Calculated properties

Task: estimate the rev-vdW-DF2//r2SCAN+rVV10 result for the reaction Mo(C6H6)2 → C12H11Mo* + H* (by C-H scission, on the surface's metal atoms) at a full inhibitor layer of bis(dimethylamino)dimethylsilane (bound by SiMe2(NMe2)2 → SiC4H12N* + C2H6N*; 1.1 per nm²) on bare TiN(100) (1.78 nm² cell) (remark: not checked against measurements; a structure isn't fully relaxed).
Answer: reaction energy (from the separated reactants to the adsorbed products) 1.12 eV